Simulation summary

B-diniobium pentoxide, interstitial N (N_i) / DFT-HSE06 (remark: the guest may have taken a host atom's site; this charge state isn't settled) / r_min(N–O), charge state q = +5 1.20 Å